First-principles data

CsSc2PaS4 (P63/mmc)
functional: r²SCAN
density: 5.45 g/cm³
energy above competing phases: 19 meV/atom
cohesive energy: 5.30 eV/atom
states at Fermi level: 0.39 per eV per atom

CaAlC (R-3m)
functional: r2SCAN+rVV10
density: 2.62 g/cm³
energy above competing phases: 94 meV/atom
cohesive energy: 4.80 eV/atom
states at Fermi level: 0.25 per eV per atom

MgSi2O5 (Pnna)
functional: r²SCAN
density: 2.32 g/cm³
energy above competing phases: 46 meV/atom
cohesive energy: 6.16 eV/atom

Be3Se2S (Imm2)
functional: r2SCAN+rVV10
density: 3.73 g/cm³
energy above competing phases: 9 meV/atom
cohesive energy: 4.39 eV/atom

Rb2SnO2 (P212121)
functional: r²SCAN
density: 4.38 g/cm³
energy above competing phases: -14 meV/atom
cohesive energy: 3.60 eV/atom

Zr2N2Te (P63/mmc)
functional: r²SCAN
density: 6.70 g/cm³
energy above competing phases: -65 meV/atom
cohesive energy: 6.30 eV/atom
states at Fermi level: 0.09 per eV per atom

S4O11 (P1)
functional: r²SCAN
density: 2.30 g/cm³
energy above competing phases: 30 meV/atom
cohesive energy: 3.94 eV/atom

MgInAsTe (P3m1)
functional: r2SCAN+rVV10
density: 4.64 g/cm³
energy above competing phases: 56 meV/atom
cohesive energy: 3.15 eV/atom

Li3Zn4VS8 (P-4)
functional: r²SCAN
density: 3.07 g/cm³
energy above competing phases: 53 meV/atom
cohesive energy: 3.50 eV/atom

CaAg6O8 (Pm-3)
functional: r²SCAN
density: 6.66 g/cm³
energy above competing phases: 36 meV/atom
cohesive energy: 3.37 eV/atom
states at Fermi level: 0.33 per eV per atom

Sr29Pb2La2Cr31O128 (I-4)
functional: PBEsol
density: 4.36 g/cm³
energy above competing phases: 28 meV/atom

Li3NbO4 (C2/m)
functional: r²SCAN
density: 3.96 g/cm³
energy above competing phases: 8 meV/atom
cohesive energy: 5.44 eV/atom

Ca2SnTe3 (Immm)
functional: r2SCAN+rVV10
density: 4.99 g/cm³
energy above competing phases: 27 meV/atom
cohesive energy: 3.90 eV/atom

ScMnFe5InSn5 (Cmmm)
functional: r²SCAN
density: 8.00 g/cm³
energy above competing phases: 26 meV/atom
cohesive energy: 3.89 eV/atom
states at Fermi level: 0.38 per eV per atom

LiMg4CoF12 (P21212)
functional: r²SCAN
density: 3.34 g/cm³
cohesive energy: 4.70 eV/atom

HfW2B3 (Cmcm)
functional: r²SCAN
density: 14.60 g/cm³
energy above competing phases: 91 meV/atom
cohesive energy: 7.39 eV/atom
states at Fermi level: 0.29 per eV per atom